Computed values

We ran r²SCAN on La5Pd5Pt2 (space group No. 12) and found that its mean Bader basin volume (La) is 22.1 Å³, its mean Bader basin volume (Pd) is 25.4 Å³ and its mean Bader basin volume (Pt) is 25.5 Å³.
We ran r²SCAN on Ag3OF2 (space group No. 62) and found that its mean Bader basin volume (Ag) is 16.1 Å³, its mean Bader basin volume (O) is 11.0 Å³ and its mean Bader basin volume (F) is 11.5 Å³.
We ran r²SCAN on La2Ir3GaAl4 (space group No. 115) and found that its mean Bader basin volume (La) is 21.0 Å³, its mean Bader basin volume (Ir) is 32.7 Å³, its mean Bader basin volume (Ga) is 20.9 Å³ and its mean Bader basin volume (Al) is 7.7 Å³.
We ran r²SCAN on CaRh4As12 (space group No. 204) and found that its mean Bader basin volume (Ca) is 14.1 Å³, its mean Bader basin volume (Rh) is 16.9 Å³ and its mean Bader basin volume (As) is 19.6 Å³.
We ran r²SCAN on Ca3Y5 (space group No. 123) and found that its mean Bader basin volume (Ca) is 32.5 Å³ and its mean Bader basin volume (Y) is 38.2 Å³.
When Fe6O5F7 (space group No. 1) is calculated with r2SCAN+U, the mean Bader basin volume (Fe) is 8.0 Å³, the mean Bader basin volume (O) is 13.3 Å³ and the mean Bader basin volume (F) is 12.3 Å³.
We ran r²SCAN on KCdB3O6 (space group C2/c) and found that its mean Bader basin volume (K) is 19.7 Å³, its mean Bader basin volume (Cd) is 16.4 Å³, its mean Bader basin volume (B) is 1.6 Å³ and its mean Bader basin volume (O) is 16.9 Å³.
When Ca2MgUS6 (space group P21/c) is calculated with r²SCAN, the mean Bader basin volume (Ca) is 13.7 Å³, the mean Bader basin volume (Mg) is 5.7 Å³, the mean Bader basin volume (U) is 17.1 Å³ and the mean Bader basin volume (S) is 29.2 Å³.
We ran r2SCAN+rVV10 on PtO2 (space group No. 64) and found that its mean Bader basin volume (Pt) is 13.3 Å³ and its mean Bader basin volume (O) is 11.1 Å³.
We ran r²SCAN on L10 PdCd and found that its mean Bader basin volume (Pd) is 18.0 Å³ and its mean Bader basin volume (Cd) is 15.8 Å³.
When Ba3Ag2Sn2 (space group No. 12) is calculated with r²SCAN, the mean Bader basin volume (Ba) is 31.3 Å³, the mean Bader basin volume (Ag) is 31.7 Å³ and the mean Bader basin volume (Sn) is 46.3 Å³.
We ran r²SCAN on Ti2NiRh2CuAl2 (space group P-4m2) and found that its mean Bader basin volume (Ti) is 9.4 Å³, its mean Bader basin volume (Ni) is 15.3 Å³, its mean Bader basin volume (Rh) is 22.9 Å³, its mean Bader basin volume (Cu) is 15.0 Å³ and its mean Bader basin volume (Al) is 7.1 Å³.
We ran r²SCAN on PtSi2 (space group No. 64) and found that its mean Bader basin volume (Pt) is 21.2 Å³ and its mean Bader basin volume (Si) is 12.6 Å³.
We ran r²SCAN on Rb2Pd(NO2)2Cl2 (space group Cmce) and found that its mean Bader basin volume (Rb) is 27.7 Å³, its mean Bader basin volume (Pd) is 16.6 Å³, its mean Bader basin volume (N) is 7.7 Å³, its mean Bader basin volume (Cl) is 29.1 Å³ and its mean Bader basin volume (O) is 17.2 Å³.
We ran r²SCAN on Ba2NiRuGa6 (space group No. 166) and found that its mean Bader basin volume (Ba) is 26.7 Å³, its mean Bader basin volume (Ni) is 17.0 Å³, its mean Bader basin volume (Ru) is 21.9 Å³ and its mean Bader basin volume (Ga) is 20.4 Å³.
We ran r²SCAN on GdThPd2 (space group Amm2) and found that its mean Bader basin volume (Gd) is 18.6 Å³, its mean Bader basin volume (Th) is 24.0 Å³ and its mean Bader basin volume (Pd) is 26.1 Å³.
When La2YZnS5 (space group No. 36) is calculated with r²SCAN, the mean Bader basin volume (La) is 21.4 Å³, the mean Bader basin volume (Y) is 14.3 Å³, the mean Bader basin volume (Zn) is 12.3 Å³ and the mean Bader basin volume (S) is 26.7 Å³.
When CsIn7S9 (space group No. 59) is calculated with r2SCAN+rVV10, the mean Bader basin volume (Cs) is 37.4 Å³, the mean Bader basin volume (In) is 19.3 Å³ and the mean Bader basin volume (S) is 29.4 Å³.
We ran r²SCAN on LaPt2Ge2 (space group No. 129) and found that its mean Bader basin volume (La) is 20.9 Å³, its mean Bader basin volume (Pt) is 22.7 Å³ and its mean Bader basin volume (Ge) is 15.5 Å³.
When FeRuRhSn (space group No. 216) is calculated with r²SCAN, the mean Bader basin volume (Fe) is 10.8 Å³, the mean Bader basin volume (Ru) is 17.1 Å³, the mean Bader basin volume (Rh) is 17.0 Å³ and the mean Bader basin volume (Sn) is 14.9 Å³.
When NaTlCo2Cl6 (space group No. 15) is calculated with r2SCAN+U+rVV10, the mean Bader basin volume (Na) is 10.2 Å³, the mean Bader basin volume (Tl) is 30.8 Å³, the mean Bader basin volume (Co) is 12.8 Å³ and the mean Bader basin volume (Cl) is 32.4 Å³.
We ran r²SCAN on IrPd3Pt12 (space group P4/mmm) and found that its mean Bader basin volume (Ir) is 14.8 Å³, its mean Bader basin volume (Pd) is 13.5 Å³ and its mean Bader basin volume (Pt) is 15.6 Å³.
When Ag2CdO4 (space group I41/amd) is calculated with r²SCAN, the mean Bader basin volume (Ag) is 14.3 Å³, the mean Bader basin volume (Cd) is 17.9 Å³ and the mean Bader basin volume (O) is 13.5 Å³.
When BaIr4In2Ge4 (space group No. 121) is calculated with r²SCAN, the mean Bader basin volume (Ba) is 23.4 Å³, the mean Bader basin volume (Ir) is 21.7 Å³, the mean Bader basin volume (In) is 19.5 Å³ and the mean Bader basin volume (Ge) is 16.7 Å³.
When K2SrOsO5 (space group No. 71) is calculated with r²SCAN, the mean Bader basin volume (K) is 18.9 Å³, the mean Bader basin volume (Sr) is 17.8 Å³, the mean Bader basin volume (Os) is 9.7 Å³ and the mean Bader basin volume (O) is 14.4 Å³.
We ran r2SCAN+rVV10 on SbSF (space group No. 62) and found that its mean Bader basin volume (Sb) is 19.0 Å³, its mean Bader basin volume (S) is 25.0 Å³ and its mean Bader basin volume (F) is 13.5 Å³.
We ran r²SCAN on MgPd2Al2 (space group No. 127) and found that its mean Bader basin volume (Mg) is 6.4 Å³, its mean Bader basin volume (Pd) is 27.2 Å³ and its mean Bader basin volume (Al) is 8.6 Å³.
We ran r²SCAN on YZr2NiCu2Al3 (space group No. 38) and found that its mean Bader basin volume (Y) is 14.9 Å³, its mean Bader basin volume (Zr) is 15.6 Å³, its mean Bader basin volume (Ni) is 24.3 Å³, its mean Bader basin volume (Cu) is 22.4 Å³ and its mean Bader basin volume (Al) is 12.7 Å³.
We ran r²SCAN on Sc4AlGe7 (space group No. 119) and found that its mean Bader basin volume (Sc) is 11.3 Å³, its mean Bader basin volume (Al) is 14.3 Å³ and its mean Bader basin volume (Ge) is 22.9 Å³.
When NaLiWS4 (space group No. 63) is calculated with r2SCAN+rVV10, the mean Bader basin volume (Na) is 9.2 Å³, the mean Bader basin volume (Li) is 4.0 Å³, the mean Bader basin volume (W) is 15.3 Å³ and the mean Bader basin volume (S) is 34.8 Å³.
We ran r²SCAN on Y10RuAl3 (space group No. 194) and found that its mean Bader basin volume (Y) is 22.9 Å³, its mean Bader basin volume (Ru) is 37.2 Å³ and its mean Bader basin volume (Al) is 36.6 Å³.
We ran r²SCAN on BaMn2AsN2 (space group No. 2) and found that its mean Bader basin volume (Ba) is 27.9 Å³, its mean Bader basin volume (Mn) is 11.2 Å³, its mean Bader basin volume (As) is 31.4 Å³ and its mean Bader basin volume (N) is 17.9 Å³.